DFT results

Q: What does r²SCAN give for VSeS (space group P-6m2, hexagonal)?
A: The magnetic moment is 0.31 Bohr magnetons per atom.

Q: What does PBE give for PdCo2 (space group Cmcm, orthorhombic) (ferromagnetic order)?
A: The magnetic moment is 1.27 Bohr magnetons per atom.

Task: estimate the PBEsol result for CrCo2CuO4 (space group C2/m, monoclinic) (biaxially strained by -0.5% in the (001) plane).
Answer: magnetic moment 0.52 Bohr magnetons per atom

Task: estimate the PBE result for GaFeCs2S4 (space group C2, monoclinic).
Answer: magnetic moment 0.00 Bohr magnetons per atom

Q: What does optB88-vdW give for AlGaMn4C2 (space group P-6m2, hexagonal)?
A: The magnetic moment is 0.79 Bohr magnetons per atom.

Task: estimate the PBEsol result for AgNi (space group R-3m, rhombohedral).
Answer: magnetic moment 0.10 Bohr magnetons per atom

Task: estimate the SCAN result for CrNbO4 (space group Cmcm) (on the lattice of CrVO4).
Answer: magnetic moment 0.50 Bohr magnetons per atom

Task: estimate the r²SCAN+rVV10 result for PbV2SnO6 (space group Fm-3m).
Answer: magnetic moment 0.20 Bohr magnetons per atom

Task: estimate the PBE result for Ni2CoAs3 (space group Cmc21, orthorhombic).
Answer: magnetic moment 0.00 Bohr magnetons per atom

Q: What does r²SCAN give for MnCr3Li4O8 (space group P-1, triclinic)?
A: The magnetic moment is 0.06 Bohr magnetons per atom.

Task: estimate the BLYP result for corundum V2O3 (at a pressure of 2 GPa).
Answer: magnetic moment 0.45 Bohr magnetons per atom

Q: What does PBE give for NiPt2Fe9 (space group P4/mmm, tetragonal)?
A: The magnetic moment is 2.17 Bohr magnetons per atom.

Task: estimate the LDA result for CoRh (space group P3m1).
Answer: magnetic moment 0.85 Bohr magnetons per atom

Q: What does PBEsol give for RuCaO2Se (space group P4/mmm, tetragonal) (remark: doubtful)?
A: The magnetic moment is 0.06 Bohr magnetons per atom.

Task: estimate the PBE result for Ti2ReMoS8 (space group P3m1).
Answer: magnetic moment 0.04 Bohr magnetons per atom

Q: What does r²SCAN give for Co2FeMn (space group P2/m, monoclinic) (biaxially strained by +2.4% in the (010) plane)?
A: The magnetic moment is 2.48 Bohr magnetons per atom.

Task: estimate the PW91 result for B2 TiAu (space group Pm-3m).
Answer: magnetic moment 0.50 Bohr magnetons per atom

Task: estimate the PBEsol result for SrMn2O3 (space group Cmmm).
Answer: magnetic moment 1.13 Bohr magnetons per atom

Q: What does LDA give for ReMoSe3Te (space group P3m1, trigonal)?
A: The magnetic moment is 0.00 Bohr magnetons per atom.

Task: estimate the revPBE result for Co2NiCu2 (space group R3m).
Answer: magnetic moment 0.72 Bohr magnetons per atom

Task: estimate the vdW-DF-cx result for Pb2RuSnO6 (space group Pmm2).
Answer: magnetic moment 0.13 Bohr magnetons per atom

Task: estimate the PBE result for TiBiSc2O6 (space group R3).
Answer: magnetic moment 0.09 Bohr magnetons per atom

Q: What does LDA give for VSiCSn (space group P3m1, trigonal)?
A: The magnetic moment is 0.33 Bohr magnetons per atom.

Task: estimate the PBEsol result for VMn2Si (space group Fm-3m).
Answer: magnetic moment 0.19 Bohr magnetons per atom